Calculated properties

According to an estimate of Ce³⁺'s light (r2SCAN+U ΔSCF and a learned potential's force constants, scaled to measurement), GdBrF<sub>2</sub> (P2<sub>1</sub>/m, no. 11) has an estimated Ce³⁺ 5d–4f photoluminescence (PL) energy of 4.18 eV.
At the an estimate of Ce³⁺'s light (r2SCAN+U ΔSCF and a learned potential's force constants, scaled to measurement) level, Cs<sub>2</sub>RbYBr<sub>6</sub> (Fm-3m, no. 225) shows an estimated Ce³⁺ 5d–4f photoluminescence (PL) energy of 3.42 eV.